We ran DFT (r2SCAN) on an O atom (bonded to 2 Ga and 1 Zn; 3.39 Å from the defect) at interstitial H (charge -1; as a hydroxyl; nearest metals Ga at 2.4 Å, Zn at 2.4 Å, Zn at 2.5 Å, Ga at 3.0 Å and Ga at 3.4 Å) in amorphous oxide of Ga and Zn in the atomic ratio 2:1 (remark: such values missed their lab check; a learned potential made the glass; metals trap two of the electrons; includes a lasting rearrangement of the glass) and found that its ¹⁷O QCC (C_Q) is 5.23 MHz and its ηQ is 0.27. When an O atom (bonded to 3 In at 2.03 to 2.16 Å) in amorphous oxide of In and Zn in the atomic ratio 5:1 (sample 7, generated by quenching, no defect introduced) is calculated with r2SCAN with semicore states (remark: such values missed their lab check; a learned potential made the glass), the ¹⁷O QCC (C_Q) is 5.17 MHz. When an O atom (bonded to 4 In; 2.60 Å from the defect) at an O vacancy holding one H (charge +1; as H on metal; the missing O was bonded to 4 In; nearest metals In at 2.1 Å, In at 2.1 Å, In at 2.5 Å, In at 2.9 Å and Zn at 3.7 Å) in amorphous In-Ga-Zn oxide (In:Ga:Zn = 10:1:1) is calculated with HSE06 on r2SCAN geometries (remark: such values missed their lab check; a learned potential made the glass), the ¹⁷O QCC (C_Q) is 1.99 MHz. When an O atom (bonded to 2 In and 2 Zn; 2.63 Å from the defect) at an O vacancy holding two H (charge +2; as one H on metal and a hydroxyl; the missing O was bonded to 2 In and 2 Zn; nearest metals In at 2.1 Å, Zn at 2.1 Å, Zn at 2.4 Å, In at 2.8 Å and Zn at 3.0 Å) in amorphous oxide of In and Zn in the atomic ratio 1:2 is calculated with LAK on r2SCAN geometries (remark: such values missed their lab check; a learned potential made the glass), the ¹⁷O QCC (C_Q) is 2.09 MHz. We ran HSE06 on r2SCAN geometries on an O atom (bonded to 3 In and 1 Zn; 3.21 Å from the defect) (the lower in coupling of 2 such) at an O vacancy with one H 2.2 Å away (charge -1; as H on metal; the missing O was bonded to 2 In and 1 Zn; the metals nearest to the vacant site are Zn at 1.7 Å, In at 2.0 Å, In at 2.4 Å, Zn at 2.9 Å and Ga at 3.5 Å) in amorphous In-Ga-Zn oxide (In:Ga:Zn = 2:1:2) (remark: such values missed their lab check; a learned potential made the glass; metals trap two of the electrons, and in HSE06 such forms are almost never as stable as charge +1; the sign means little, as η is near 1) and found that its ¹⁷O QCC (C_Q) is 2.24 MHz. We ran DFT (r2SCAN) on an O atom (bonded to 3 In and 1 Ga; to 2 In, 1 Ga and 1 Zn without the defect; 2.17 Å from the defect) at an O vacancy holding one H (charge -1; as H on metal; the missing O was bonded to 2 In and 1 Ga; nearest metals Ga at 2.0 Å, In at 2.4 Å, In at 2.4 Å, Zn at 3.1 Å and Ga at 3.1 Å) in amorphous In-Ga-Zn oxide (In:Ga:Zn = 2:1:3) (remark: such values missed their lab check; a learned potential made the glass; it may ionize in a larger cell; metals trap two of the electrons, and in HSE06 such forms are almost never as stable as charge +1; includes a lasting rearrangement of the glass) and found that its ¹⁷O QCC (C_Q) is -2.19 MHz and its ηQ is 0.75. When an O atom (bonded to 3 In; 3.27 Å from the defect) at interstitial H (charge -1; as H on metal; nearest metals Ga at 1.6 Å, In at 2.1 Å, In at 2.6 Å, In at 3.2 Å and In at 3.5 Å) in amorphous In-Ga oxide (In:Ga = 2:1) is calculated with LAK on r2SCAN geometries (remark: such values missed their lab check; a learned potential made the glass; usually not the lowest form at this charge), the ¹⁷O QCC (C_Q) is 4.39 MHz. We ran DFT (r2SCAN) on an O atom (bonded to 2 Ga and 1 Zn; 3.18 Å from the defect) at an O vacancy holding one H (charge -1; as H on metal; the missing O was bonded to 2 Ga and 1 Zn; nearest metals Zn at 1.7 Å, Ga at 1.7 Å, Ga at 2.1 Å, Zn at 3.4 Å and Ga at 3.5 Å) in amorphous oxide of Ga and Zn in the atomic ratio 1:1 (remark: such values missed their lab check; a learned potential made the glass; metals trap two of the electrons) and found that its ¹⁷O QCC (C_Q) is 3.23 MHz and its ηQ is 0.61. We ran r2SCAN with semicore states on an O atom (bonded to 2 In and 2 Zn at 2.00 to 2.21 Å) in amorphous In-Zn oxide (In:Zn = 1:5) (defect-free, quenched sample 5) (remark: such values missed their lab check; a learned potential made the glass) and found that its ¹⁷O QCC (C_Q) is 2.26 MHz. When an O atom (bonded to 3 In; 3.68 Å from the defect) at interstitial H (charge +1; as a hydroxyl; nearest metals Zn at 2.3 Å, In at 2.6 Å, In at 2.7 Å, In at 2.8 Å and In at 3.0 Å) in amorphous In-Zn oxide (In:Zn = 2:1) is calculated with DFT (r2SCAN) (remark: such values missed their lab check; a learned potential made the glass), the ¹⁷O QCC (C_Q) is 3.52 MHz and the ηQ is 0.61. We ran HSE06 on r2SCAN geometries on an O atom (bonded to 2 Ga and 1 Zn; 2.57 Å from the defect) at interstitial H (charge -1; as H on metal; nearest metals Ga at 1.7 Å, Zn at 1.8 Å, Ga at 2.7 Å, Ga at 3.1 Å and In at 3.2 Å) in amorphous 2:3:1 indium-gallium-zinc oxide (remark: such values missed their lab check; a learned potential made the glass; usually not the lowest form at this charge) and found that its ¹⁷O QCC (C_Q) is 5.78 MHz. When an O atom (bonded to 3 Ga; 2.70 Å from the defect) at an O vacancy (charge 0; the missing O was bonded to 1 In and 2 Ga; nearest metals In at 1.6 Å, Ga at 1.7 Å, Ga at 2.4 Å, Ga at 3.2 Å and Ga at 3.7 Å) in amorphous oxide of In and Ga in the atomic ratio 1:2 is calculated with HSE06 on r2SCAN geometries (remark: such values missed their lab check; a learned potential made the glass), the ¹⁷O QCC (C_Q) is 5.25 MHz. We ran LAK on r2SCAN geometries on an O atom (bonded to 3 Ga at 1.81 to 2.13 Å) in amorphous oxide of In and Ga in the atomic ratio 1:5 (sample 5, generated by quenching, no defect introduced) (remark: such values missed their lab check; a learned potential made the glass) and found that its ¹⁷O QCC (C_Q) is 2.47 MHz. We ran LAK on r2SCAN geometries on an O atom (bonded to 2 Ga and 1 Zn; 3.17 Å from the defect) at an O vacancy with one H 3.5 Å away (charge -1; as H on metal; the missing O was bonded to 1 In and 2 Ga; the metals nearest to the vacant site are In at 1.5 Å, Ga at 1.7 Å, In at 2.6 Å, Ga at 2.9 Å and Ga at 3.2 Å) in amorphous 1:2:1 indium-gallium-zinc oxide (remark: such values missed their lab check; a learned potential made the glass; metals trap two of the electrons, and in HSE06 such forms are almost never as stable as charge +1) and found that its ¹⁷O QCC (C_Q) is 3.43 MHz. We ran LAK on r2SCAN geometries on an O atom (bonded to 2 Ga and 1 Zn at 1.84 to 1.93 Å) in amorphous oxide of Ga and Zn in the atomic ratio 1:2 (sample 6, generated by quenching, no defect introduced) (remark: such values missed their lab check; a learned potential made the glass) and found that its ¹⁷O QCC (C_Q) is 5.38 MHz. When an O atom (bonded to 1 In and 2 Ga; 3.83 Å from the defect) at interstitial H (charge -1; as H on metal; nearest metals In at 1.7 Å, Ga at 2.6 Å, In at 2.7 Å, Ga at 2.8 Å and Zn at 2.8 Å) in amorphous 1:4:1 indium-gallium-zinc oxide is calculated with LAK on r2SCAN geometries (remark: such values missed their lab check; a learned potential made the glass; usually not the lowest form at this charge), the ¹⁷O QCC (C_Q) is 6.32 MHz. When an O atom (bonded to 3 Ga at 1.87 to 1.95 Å) (the lower in coupling of 2 such) in amorphous Ga-Zn oxide (Ga:Zn = 5:1) (defect-free, quenched sample 3) is calculated with r2SCAN with semicore states (remark: such values missed their lab check; a learned potential made the glass; the sign means little, as η is near 1), the ¹⁷O QCC (C_Q) is 4.66 MHz. When an O atom (bonded to 4 In; 3.40 Å from the defect) at an O vacancy (charge +2; the missing O was bonded to 2 In and 1 Ga; nearest metals Ga at 2.1 Å, In at 2.2 Å, In at 2.3 Å, In at 3.1 Å and Zn at 3.4 Å) in amorphous 3:1:1 indium-gallium-zinc oxide is calculated with DFT (r2SCAN) (remark: such values missed their lab check; a learned potential made the glass), the ¹⁷O QCC (C_Q) is 2.86 MHz and the ηQ is 0.62. We ran DFT (r2SCAN) on an O atom (neighbours In at 2.06 Å (which has 5 O), In at 2.08 Å (5 O), In at 2.17 Å (4 O); 2.54 Å from the defect) at interstitial H (charge -1; as H on metal; nearest metals In at 1.9 Å, Zn at 2.0 Å, In at 2.2 Å, In at 3.0 Å and In at 3.4 Å) in amorphous oxide of In and Zn in the atomic ratio 1:1 (remark: such values missed their lab check; a learned potential made the glass; usually not the lowest form at this charge; includes a lasting rearrangement of the glass) and found that its ¹⁷O QCC (C_Q) is 5.20 MHz and its ηQ is 0.62. We ran LAK on r2SCAN geometries on an O atom (bonded to 3 Ga; 3.43 Å from the defect) at interstitial H (charge -1; as H on metal; nearest metals Zn at 1.6 Å, In at 1.9 Å, Zn at 2.5 Å, Ga at 3.5 Å and Ga at 3.5 Å) in amorphous InGaZnO4 (a-InGaZnO4) (remark: such values missed their lab check; a learned potential made the glass; usually not the lowest form at this charge) and found that its ¹⁷O QCC (C_Q) is 3.50 MHz. When an O atom (bonded to 1 Ga and 3 Zn; 3.64 Å from the defect) at interstitial H (charge +1; as a hydroxyl; nearest metals Zn at 2.4 Å, Ga at 2.5 Å, Zn at 2.6 Å, Ga at 2.6 Å and Zn at 2.8 Å) in amorphous oxide of Ga and Zn in the atomic ratio 1:5 is calculated with LAK on r2SCAN geometries (remark: such values missed their lab check; a learned potential made the glass), the ¹⁷O QCC (C_Q) is 3.55 MHz. When an O atom (bonded to 2 In and 1 Zn; 1.90 Å from the defect) at interstitial H (charge +1; as a hydroxyl; nearest metals Zn at 2.5 Å, Zn at 2.5 Å, In at 2.6 Å, In at 2.7 Å and In at 2.8 Å) in amorphous In-Ga-Zn oxide (In:Ga:Zn = 1:3:2) is calculated with DFT (r2SCAN) (remark: such values missed their lab check; a learned potential made the glass), the ¹⁷O QCC (C_Q) is 3.91 MHz and the ηQ is 0.83. We ran HSE06 on r2SCAN geometries on an O atom (bonded to 1 In and 2 Ga; 2.93 Å from the defect) at interstitial H (charge +1; as a hydroxyl; nearest metals Ga at 2.3 Å, Zn at 2.5 Å, Ga at 2.7 Å, In at 2.7 Å and Ga at 3.0 Å) in amorphous In-Ga-Zn oxide (In:Ga:Zn = 3:2:1) (remark: such values missed their lab check; a learned potential made the glass) and found that its ¹⁷O QCC (C_Q) is 5.23 MHz. When an O atom (bonded to 1 Ga and 2 Zn; 3.17 Å from the defect) at interstitial H (charge -1; as H on metal; nearest metals Zn at 1.6 Å, Zn at 1.9 Å, Zn at 2.7 Å, Ga at 2.9 Å and Zn at 3.3 Å) in amorphous 1:3:6 indium-gallium-zinc oxide is calculated with LAK on r2SCAN geometries (remark: such values missed their lab check; a learned potential made the glass; usually not the lowest form at this charge; includes a lasting rearrangement of the glass), the ¹⁷O QCC (C_Q) is 5.05 MHz.